monoclinic SrN in C2/m, monoclinic, (001) surface plane, 13.3 Å slab
functional: r2SCAN meta-GGA
density of states within about 0.2 eV of the Fermi level: 0.623 states/eV per atom

Tb2O3 in P-3m1, (0001) surface, 11.5 Å film
functional: DFT (PBEsol)
density of states within about 0.2 eV of the Fermi level: 2.697 states/eV per atom
spin polarisation near the Fermi level: -100 %
largest spin moment on one atom: 5.822 μB

V₅Mo₂, slab model of the (100) surface, approximately 9 Å thick, {332} in cubic notation, with chromium replacing the outermost vanadium
functional: r2SCAN meta-GGA
density of states within about 0.2 eV of the Fermi level: 0.922 states/eV per atom

orthorhombic CuZn₃Ga in Cmcm, orthorhombic
functional: DFT-LDA
density of states within about 0.2 eV of the Fermi level: 0.190 states/eV per atom

monoclinic Y₂Fe₂CSn₂ in C2/m, monoclinic, (010) surface plane, 4.1 Å slab
functional: DFT (PBEsol)
density of states within about 0.2 eV of the Fermi level: 0.797 states/eV per atom

Zr2RuZn in P4/mmm
functional: r2SCAN meta-GGA
density of states within about 0.2 eV of the Fermi level: 0.399 states/eV per atom

rhombohedral Ge₂Te₃ in R3̄m, rhombohedral, (112̄0) surface plane, 6.1 Å slab
functional: DFT (PBEsol)
density of states within about 0.2 eV of the Fermi level: 0.421 states/eV per atom

Y3RuIn3Ge2 in P-62m, (10-10) surface, 12.5 Å film
functional: DFT (PBEsol)
density of states within about 0.2 eV of the Fermi level: 0.596 states/eV per atom

tetragonal SrPdAuSn₂ in P4/nmm, tetragonal
functional: DFT (PBEsol)
density of states within about 0.2 eV of the Fermi level: 0.425 states/eV per atom

hexagonal TiPdAl in P6₃/mmc, hexagonal
functional: DFT (PBEsol)
density of states within about 0.2 eV of the Fermi level: 0.714 states/eV per atom

rhombohedral CrTiSiN in R3m, rhombohedral, (112̄0) surface plane, 5.8 Å slab
functional: DFT (PBEsol)
density of states within about 0.2 eV of the Fermi level: 0.867 states/eV per atom
spin polarisation near the Fermi level: 6.32 %
largest spin moment on one atom: 1.109 μB

rhombohedral Ti₂VMoC₄ in R3m, rhombohedral, (112̄0) surface plane, 6.0 Å slab
functional: HSE12s
density of states within about 0.2 eV of the Fermi level: 0.311 states/eV per atom

NiV2S4 in C2/m, (010) surface, 4.8 Å film
functional: r2SCAN meta-GGA
density of states within about 0.2 eV of the Fermi level: 0.552 states/eV per atom

tetragonal ordered Mg₂.₅Zn₀.₅Ga₂ in P4/mmm, tetragonal, (110) surface plane, 9.3 Å slab
functional: r2SCAN meta-GGA
density of states within about 0.2 eV of the Fermi level: 0.364 states/eV per atom

SrLa2Ag in P4mm
functional: HSE06 hybrid DFT
density of states within about 0.2 eV of the Fermi level: 1.109 states/eV per atom

Au₂Ga₅, slab model of the (001) surface, slab thickness of about 10 Å, surface indexed in the ordered cell
functional: r2SCAN meta-GGA
density of states within about 0.2 eV of the Fermi level: 0.301 states/eV per atom

orthorhombic Ni₃Al in Pmmn, orthorhombic, (001) surface plane, 4.3 Å slab
functional: DFT-LDA
density of states within about 0.2 eV of the Fermi level: 1.379 states/eV per atom

V5Cr3 in P4/mmm, (110) surface, 6.1 Å film
functional: r2SCAN meta-GGA
density of states within about 0.2 eV of the Fermi level: 1.181 states/eV per atom

orthorhombic KAu₃Sn₃ in Pmmn, orthorhombic, (100) surface plane, 7.0 Å slab
functional: DFT (PBEsol)
remark: doubtful: the k-mesh, or the interpolation on it, may be too coarse
density of states within about 0.2 eV of the Fermi level: 0.370 states/eV per atom

Y₂Ni₂Sn, slab model of the (010) surface, ≈11 Å thick, Ni → Pd substitution at the outermost Ni sites
functional: r2SCAN meta-GGA
density of states within about 0.2 eV of the Fermi level: 0.607 states/eV per atom

cubic Sc₂Ir₆B in Fm3̄m, cubic, (111) surface plane, 13.8 Å slab
functional: DFT-LDA
density of states within about 0.2 eV of the Fermi level: 0.720 states/eV per atom

MnP-type IrSi in Pnma, orthorhombic, (110) surface plane, 9.8 Å slab
functional: DFT (PBEsol)
density of states within about 0.2 eV of the Fermi level: 0.398 states/eV per atom

tetragonal Ti₅In₄ in I4/mmm, tetragonal
functional: DFT (PBEsol)
density of states within about 0.2 eV of the Fermi level: 0.833 states/eV per atom

tetragonal Sc₅In₂Al in I4/mmm, tetragonal, (100) surface plane, 4.5 Å slab
functional: HISS
density of states within about 0.2 eV of the Fermi level: 0.466 states/eV per atom

monoclinic Zr₂PdSe₆ in C2/m, monoclinic
functional: r2SCAN meta-GGA
density of states within about 0.2 eV of the Fermi level: 0.327 states/eV per atom

tetragonal LaRh₂P₂ in P4/nmm, tetragonal, (100) surface plane, 6.2 Å slab
functional: vdW-DF3-opt2
density of states within about 0.2 eV of the Fermi level: 0.547 states/eV per atom

AgCuIn2Bi2 in F222
functional: HSEsol
density of states within about 0.2 eV of the Fermi level: 0.344 states/eV per atom

tetragonal Sc₅AuAl₄ in P4/mmm, tetragonal, (101) surface plane, 9.9 Å slab
functional: HSE06 hybrid DFT
density of states within about 0.2 eV of the Fermi level: 0.527 states/eV per atom

tetragonal YMnPdSi₂ in I4̄m2, tetragonal, (100) surface plane, 4.0 Å slab
functional: DFT (PBEsol)
density of states within about 0.2 eV of the Fermi level: 0.872 states/eV per atom
largest spin moment on one atom: 3.096 μB

tetragonal Ru₄CoAl₅ in P4/mmm, tetragonal
functional: r2SCAN+rVV10
density of states within about 0.2 eV of the Fermi level: 0.672 states/eV per atom

orthorhombic SrAuAg in Pnma, orthorhombic, (110) surface plane, 4.0 Å slab
functional: DFT (PBEsol)
density of states within about 0.2 eV of the Fermi level: 0.303 states/eV per atom

Zr2Co2Au in P4/mbm, (100) surface, 10.3 Å film
functional: DFT-LDA
density of states within about 0.2 eV of the Fermi level: 1.104 states/eV per atom